Computed values

α-Al2O3 (space group No. 167), complex of a Hf atom occupying an Al lattice site and a Hf atom occupying an Al lattice site, charge -1, spin 1/2, about Ci symmetry, nucleus: Al with 6 O at 1.85 to 1.99 Å, 3.57 Å from the atom with the most spin, mean of 2 alike by PBEsol on HSE06 geometries (remark: the isotropic part lacks core polarization) -> ²⁷Al isotropic hyperfine coupling constant 11.1 MHz, axial part b of the aluminum-27 hyperfine interaction (A∥ = A_iso + 2b) 0.60 MHz
wurtzite AlN (space group P63mc), Mn on Al's site, charge +1, spin 3/2, about Cs symmetry, nucleus: Al with 4 N at 1.87 to 1.95 Å, 3.08 Å from the atom with the most spin by PBEsol on HSE06 geometries (remark: the isotropic part lacks core polarization) -> ²⁷Al isotropic hyperfine coupling constant 5.62 MHz, axial part b of the aluminum-27 hyperfine interaction (A∥ = A_iso + 2b) 0.88 MHz